DFT results

Compound & Case & Functional & Remark & Result \\
\hline
bare C54-TiSi2(001) & Zr atom (bonded to 4 N, and to Si of the surface) of intact adsorbed Zr(NMe2)4, coverage 0.64 per nm² & PBEsol ΔSCF on r2SCAN+rVV10 geometries & its lab check passed, but had no case like this; the thin slab distorts; the surface is metastable, as it has a lower form; its calibration, in a metal, may not carry over; a bond of the surface opens; less sure for a transition metal in a compound & binding energy of the Zr 3d5/2 photoemission line (zero at the Fermi level, calibrated using one measured line) 180.29 eV \\
hydroxylated monoclinic ZrO2(001) surface (7.5 bridging OH/nm²) & surface Zr atom (bonded to 6 O, and to Cl of the adsorbate; 1.1 Å below the adsorbate-free surface's top heavy atom) beside the adsorbed product of the step O-H* + AlCl3 → O-AlCl2* + HCl, adsorption density 0.93 nm⁻² & r2SCAN ΔSCF on r2SCAN+rVV10 geometries & its lab check passed, but had no case like this; its calibration, in a metal, may not carry over; the product may have lower forms; less sure for a transition metal in a compound & Zr 3d5/2 binding energy (referenced to the vacuum level of the adsorbate-free surface, calibrated to one measured line) 186.62 eV \\
clean (0001) surface of β-Si3N4 & Zr atom (bonded to 3 N and C, and to 3 N of the surface) of intact adsorbed ZrCp(NMe2)3, adsorption density 0.67 nm⁻² & HSE06 ΔSCF on r2SCAN+rVV10 geometries & its lab check passed, but had no case like this; the surface is metastable, as it has a lower form; partly dissociated, with a bond stretched by over 18%; its calibration, in a metal, may not carry over; less sure, as electrons probably drifted into a level that the hole pulls down; less sure for a transition metal in a compound & Zr 3d5/2 binding energy (referenced to the vacuum level of the adsorbate-free surface, calibrated to one measured line) 187.20 eV \\
hydroxylated monoclinic HfO2(-111), with 2.3 terminal OH, 2.3 bridging OH and 2.3 H2O per nm² & Zr atom (in C9H17N2Zr; bonded to 2 N and 5 C, and to 2 O of the surface) of the adsorbed product of the step O-H* + ZrCp(NMe2)3 → O-Zr(C5H5)(NMe2)2* + HNMe2, coverage 0.76 per nm² & r2SCAN ΔSCF on r2SCAN+rVV10 geometries & its lab check passed, but had no case like this; its calibration, in a metal, may not carry over; the product may have lower forms; less sure for a transition metal in a compound & Zr 3d5/2 binding energy (referenced to the vacuum level of the adsorbate-free surface, calibrated to one measured line) 185.49 eV \\
bare Ge(100) in the p(2×2) buckled-dimer reconstruction & Zr atom (in C9H17N2Zr; bonded to 2 N and 5 C, and to Ge of the surface) of the adsorbed product of the step ZrCp(NMe2)3 → Zr(C5H5)(NMe2)2* + NMe2*, adsorption density 0.78 nm⁻² & r2SCAN ΔSCF on r2SCAN+rVV10 geometries & its lab check passed, but had no case like this; its calibration, in a metal, may not carry over; the product may have lower forms; less sure, as electrons probably drifted into a level that the hole pulls down; less sure for a transition metal in a compound & Zr 3d5/2 binding energy (referenced to the vacuum level of the adsorbate-free surface, calibrated to one measured line) 185.56 eV \\
hydroxylated α-Al2O3(0001), with 5.1 terminal OH and 5.1 bridging OH per nm² & Zr atom (in C9H17N2Zr; bonded to 2 N and 5 C, and to O of the surface) of the adsorbed product of the step O-H* + ZrCp(NMe2)3 → O-Zr(C5H5)(NMe2)2* + HNMe2, coverage 0.73 per nm² & r2SCAN ΔSCF on r2SCAN+rVV10 geometries & its lab check passed, but had no case like this; its calibration, in a metal, may not carry over; the product may have lower forms; less sure for a transition metal in a compound & Zr 3d5/2 binding energy (referenced to the vacuum level of the adsorbate-free surface, calibrated to one measured line) 186.89 eV \\